Gd$_{3}$Mg$_{3}$HgGa$_{2}$ intermetallic [No. 189] by DFT (r2SCAN) -> average atomic basin volume of gadolinium from Bader analysis 21.1 Å3, average atomic basin volume of magnesium from Bader analysis 8.3 Å3, average atomic basin volume of mercury from Bader analysis 46.8 Å3, average atomic basin volume of gallium from Bader analysis 38.0 Å3
Ti$_{3}$FeB$_{7}$ (titanium iron boride) [No. 63] by DFT (r2SCAN) -> Ti 3d partial density of states at the Fermi level per eV per Ti atom 0.62, Fe 3d partial density of states at the Fermi level per eV per Fe atom 1.17, B 2p partial density of states at the Fermi level per eV per B atom 0.079
MnZn$_{3}$ intermetallic [No. 194] by DFT (r2SCAN) -> reflectivity (450 nm) 54 %, reflectivity (550 nm) 48 %, reflectivity (633 nm) 56 %, reflectivity (650 nm) 59 %
ScRuGa$_{3}$ intermetallic [No. 221] by DFT (r2SCAN) -> bulk modulus B$_{0}$ 131 GPa
Cu5AuGa2 [I4/mmm] by DFT (r2SCAN) -> interband imaginary permittivity ε″ at 3 eV 7.1, interband imaginary permittivity ε″ at 5 eV 6.5
CoIrTe4 [P2/m] by r²SCAN+rVV10 -> mean Bader effective charge Q$_{B}$ of Co 0.11 e, mean Bader effective charge Q$_{B}$ of Ir -0.43 e, mean Bader effective charge Q$_{B}$ of Te 0.08 e
Sc$_{2}$RuAg$_{3}$ intermetallic [No. 123] by DFT (r2SCAN) -> interband imaginary permittivity ε″ at 0.5 eV 48, interband imaginary permittivity ε″ at 0.75 eV 57, interband imaginary permittivity ε″ at 1 eV 33, interband imaginary permittivity ε″ at 1.25 eV 27, interband imaginary permittivity ε″ at 1.5 eV 20, interband imaginary permittivity ε″ at 2 eV 14
Sc$_{5}$ZrAu$_{4}$ intermetallic [No. 123] by DFT (r2SCAN) -> per-atom electron population of the occupied Sc(3d) states 1.8, occupied Sc 3d band centre relative to E$_{F}$ -2.07 eV, per-atom electron population of the occupied Zr(4d) states 3.3, occupied Zr 4d band centre relative to E$_{F}$ -0.94 eV, per-atom electron population of the occupied Au(5d) states 9.6, occupied Au 5d band centre relative to E$_{F}$ -5.21 eV
SrPdBi intermetallic [No. 109] by r²SCAN+rVV10 -> density of states at the Fermi level with spin-orbit coupling 0.39 per eV per atom
CuNiCo$_{4}$S$_{8}$ (copper nickel cobalt sulfide) [No. 216] by hybrid DFT (HSE06) -> calculated energy band gap 0.00 eV
Er2Ni2In [Cmmm] by DFT (r2SCAN) -> absolute value of the nuclear quadrupole coupling constant of indium 251 MHz, highest ν$_{NQR}$(In) 41.6 MHz
PbIn$_{2}$PuO$_{8}$ (lead indium plutonium oxide) [No. 65] by DFT (r2SCAN) -> formation energy per atom -1.84 eV atom⁻¹
NbPtTe$_{5}$ (niobium platinum telluride) [No. 63] by r²SCAN+rVV10 -> reflectivity (450 nm) 42 %, reflectivity (550 nm) 45 %, reflectivity (633 nm) 43 %, reflectivity (650 nm) 44 %
Mg$_{2}$Li$_{2}$NaSbO$_{6}$ [No. 12] by DFT (r2SCAN) -> electron effective mass m$_{e}$* along the b direction 0.45 m_0, electron effective mass in a direction tilted 4 degrees from the a axis 0.46 m_0, effective mass of electrons at an angle of 4° to the normal of the ab plane 0.55 m_0
NaAlSe$_{2}$O$_{8}$ [No. 12] by DFT (r2SCAN) -> energy above the ground-state hull 0.0 meV per atom, cohesive energy 4.16 eV atom⁻¹, mass density 3.68 g cm⁻³
HfCs$_{2}$BrCl$_{5}$ [No. 107] by r²SCAN+rVV10 -> valence-band separation E$_{v1}$ − E$_{v2}$ 0.00 eV